Computed values

HSE06 run on interstitial H near the interface of amorphous HfO2 on amorphous SiO2, 2.3 Å into the amorphous SiO2 from interface 2, bonded to 1 O at charge +1, bonded to 1 Si at charge -1 (remark: one site in one model; a metastable level; includes a wider rearrangement of the stack; the H stays a proton, with its electrons on the stack's own atoms; its depth differs with its charge; this method missed its lab check) finished: Fermi level above the amorphous HfO2 VBM at which charge states +1 and 0 have equal formation energy = 5.13 eV, (+1/0) charge transition level below the CBM of amorphous HfO2 = 0.43 eV, Fermi level above the amorphous SiO2 VBM at which charge states +1 and 0 have equal formation energy = 5.62 eV, (+1/0) charge transition level below the CBM of amorphous SiO2 = 1.85 eV
HSE06 run on an O vacancy near the interface of amorphous HfO2 on amorphous Al2O3, 1.9 Å into the amorphous Al2O3 from interface 2, at a site bonded to 3 Al + 1 Hf (remark: one site in one model; a metastable level; a nearby site is lower; a lower state of another sort isn't counted; not converged with the cell's size; a lower structure may be missing; this method missed its lab check) finished: Fermi level above the amorphous HfO2 VBM at which charge states +2 and +1 have equal formation energy = 4.47 eV, (+2/+1) charge transition level below the CBM of amorphous HfO2 = 1.08 eV, Fermi level above the amorphous Al2O3 VBM at which charge states +2 and +1 have equal formation energy = 4.30 eV, (+2/+1) charge transition level below the CBM of amorphous Al2O3 = 1.13 eV